Simulation summary

Si diffusion via the O–Si⁴⁺–O path at the -0.1%-strained SiO2/Si(110) interface (model A, hop around site 8, ∠Si–O–Si = 129° and 153°)
functional: r²SCAN (VASP, relaxed, repeats: 1x2x1)
form. energy w.r.t. the atom in c-Si: 3.71 eV

Ge migration along the O–Si⁴⁺–O path in a-SiO2 containing an oxygen vacancy (around site 9, Si–O–Si angles 118° and 126°)
functional: hybrid DFT (HSE06)
form. energy w.r.t. the atom in c-Si: 6.75 eV
energy difference for the hop (final minus initial): -1.31 eV
hopping barrier: 0 eV

P jump along Si⁰–Si³⁺–O at Si(001)/SiO2 with interface roughness (entry 2, d_Si–Si = 2.27 Å, θ_Si–O–Si = 124°)
functional: HSE06 (VASP, on relaxed structures, arrangements: 3, force limit: 0.015, mesh: 4)
form. energy w.r.t. the atom in c-Si: 2.54 eV